Calculated properties

OH-covered a-SiO2 with 4.1 OH nm⁻², reaction O-H* + SiMe3Cl → O-SiMe2Cl* + CH4 (first ligand exchange), 1.45 nm² surface cell
functional: transition-state theory on HSE06-D3(BJ)//r2SCAN+rVV10
remark: r2SCAN+rVV10 missed its lab check on barriers; one patch of a glass that a learned potential made
log10(rate/s⁻¹) per free site from the gas at 1 Torr, 200 °C: -11.6
log10(rate/s⁻¹) per free site from the gas at 1 Torr, 300 °C: -9.5
log10(rate/s⁻¹) per free site from the gas at 1 Torr, 400 °C: -8.0
log10(k/s⁻¹) from the adsorbed state at 100 °C: -16.0
log10(k/s⁻¹) from the adsorbed state at 200 °C: -10.2
log10(k/s⁻¹) from the adsorbed state at 300 °C: -6.4

Si(100)-(2×1), with one H on each dimer atom, etch step (*Si)SiF3 + H2O(g) → *SiH + SiF3(OH)(g) (H2O breaking the last Si-Si back bond; once the site has reacted with 2 HF), 1.18 nm² cell
functional: transition-state theory on r2SCAN+rVV10
remark: this method missed its lab check on barriers
log10(rate/s⁻¹) per free site, from the gas at 1 Torr and 25 °C: -17.4
log10(rate/s⁻¹) per free site, from the gas at 1 Torr and 250 °C: -9.0
log10(rate/s⁻¹) per free site, from the gas at 1 Torr and 600 °C: -4.4
log10(k/s⁻¹) from the adsorbed state at 25 °C: -11.5
log10(k/s⁻¹) from the adsorbed state at 250 °C: -1.7